Formula	System	Method	Remark	Result
Mn-doped coincidence interface between Ru(0001) and Ti(0001)	substituting on the most compressed Ru site, solute coverage 1 atom/1.01 nm², coincidence of 16:13 surface cells, twist angle 13.9°, in-plane strain in Ti of 2.2% and 2.2%	DFT-r2SCAN	not checked against measurements; an idealized interface, with no sites tried inside the Ti	segregation energy from substitutional solution in bulk ruthenium (negative when the solute is bound) -0.13 eV
Mn at the (21-31) twin boundary in hcp Ru	most open Ru substitutional site, solute coverage 1/0.93 nm⁻²	DFT-r2SCAN	this method missed its lab check	segregation energy from substitutional solution in bulk ruthenium (negative when the solute is bound) -0.29 eV
Al at the coincidence boundary between Ru (0001) and 3C-SiC (111) terminated by Si	solute coverage 1 atom per 0.76 nm², 4:3 coincidence cell, 30° rotation, SiC strained 1.4% and 1.4%	DFT-r2SCAN	not checked against measurements; an idealized interface, with no sites tried inside the SiC	segregation energy at the most stable site, relative to a substitutional site in bulk Ru (negative = favorable segregation) -0.60 eV
phosphorus at the coincidence-lattice interface between Ru(0001) and the N-terminated (000-1) face of wurtzite-structure AlN	most open Ru site substituted (one solute per 0.76 nm²), 4:3 commensurate cells, misorientation 30°, AlN strains 0.5% and 0.5%	DFT-r2SCAN	not checked against measurements; an idealized interface, with no sites tried inside the AlN	segregation energy from substitutional solution in bulk ruthenium (negative when the solute is bound) -1.78 eV
Pt at the coincidence interface of Ru(0001) with β-Si3N4(0001)	substituting for Ru 1.2 Å from the interface plane, one solute atom per 1.58 nm², matched at 25:3 surface cells, rotated by 30°, Si3N4 strained by 2.6% and 2.6%	DFT-r2SCAN	not checked against measurements; an idealized interface, with no sites tried inside the Si3N4	segregation energy from substitutional solution in bulk ruthenium (negative when the solute is bound) -0.75 eV
Ni at the coincidence interface of Ru(0001) with Ta-terminated WC-type TaN(0001)	substituting on the most open Ru site, one solute atom per 1.01 nm², matched at 16:13 surface cells, rotated by 13.9°, TaN strained by 2.2% and 2.2%	DFT-r2SCAN	not checked against measurements; an idealized interface, with no sites tried inside the TaN	segregation energy from substitutional solution in bulk ruthenium (negative when the solute is bound) -0.28 eV
aluminum at the coincidence-lattice interface between Ru(0001) and the O-terminated (0001) face of α-quartz SiO2	solute coverage 1 atom per 0.82 nm², 13:4 coincidence cell, 13.9° rotation, SiO2 strained -0.9% and -0.9%	DFT-PBEsol	not checked against measurements; an idealized interface, with no sites tried inside the SiO2; may depend strongly on the coverage	segregation energy at the most stable site, relative to a substitutional site in bulk Ru (negative = favorable segregation) -2.59 eV